Calculated properties

Q: What does r2SCAN give for the tetragonal BaPdPtTlIn (102) surface [P4/nmm]?
A: The surface energy is 0.8 J/m².

Q: What does r²SCAN+rVV10 give for the GaSb (331) surface (remark: may be polar)?
A: The surface energy is 0.8 J/m².

Task: estimate the r2SCAN result for the tetragonal TiHgGa<sub>2</sub> (110) surface [P4/mmm].
Answer: surface energy 0.9 J/m²

Task: estimate the r²SCAN+rVV10 result for the tetragonal In<sub>2</sub>SbAs (100) surface [P4<sub>1</sub>2<sub>1</sub>2].
Answer: surface energy 0.4 J/m²

Q: What does r²SCAN+U+rVV10 give for the (111) surface of LiCrF6 [Pna21] (remark: perhaps lowered by a distortion)?
A: The surface energy is 0.2 J/m².

Task: estimate the r2SCAN result for the orthorhombic TiTa<sub>3</sub>Si<sub>2</sub> (201) surface [Cmmm].
Answer: surface energy 2.7 J/m²

Q: What does r2SCAN give for the tetragonal AgO (001) surface?
A: The surface energy is 0.9 J/m².

Q: What does r²SCAN+rVV10 give for the (100) surface of FeTa2O6 [P42/mnm]?
A: The surface energy is 1.4 J/m².